Calculated properties

Compound	Symmetry	Case	Method	Remark	Result
orthorhombic ScAl3N4	Amm2, orthorhombic	uniaxial strain ∥ [010]: -1.6%	PBEsol on HSE06 bands + spin-orbit coupling	-	isotropic average of the electron mobility at T = 300 K 401.3 cm²/Vs; longitudinal electron mobility (parallel to stress, 300 K) 451.3 cm²/Vs; average μe perpendicular to the stress direction at T = 300 K 376.4 cm²/Vs
cubic Ca3Ag	Pm-3m, cubic	-	GGA-PBEsol	-	N(E) within ~0.2 eV of EF 0.965 states/eV per atom; mean magnitude of the group velocity on the Fermi surface 2.912 10⁵ m/s
monoclinic AgAlSeTe	Cc, monoclinic	-	r²SCAN	-	average distance d_avg from Te to the 4 nearest atoms 2.707 Å
Ba2La2O2S3	C2/m	-	GGA-PBEsol	doubtful: it relaxed to a cell whose proportions differ from the given one's by over 8%	bulk modulus B0 43 GPa